Calculated properties

Compound	System	Functional	Remark	Back-bond strength as mean ICOHP before modification, O–Hf bonds that stay intact at surface O bonding to 1 added H [eV]	Mean ICOHP of the intact O–Hf back bonds after modification, for surface O bonded to 1 added H [eV]
HBr-treated amorphous HfO2 (bare before treatment, 0.8 HBr/nm² adsorbed)	surface area of 1.20 nm² per cell	r2SCAN+rVV10	from a provisional projection; one patch of a glass that a learned potential made	-6.79	-4.24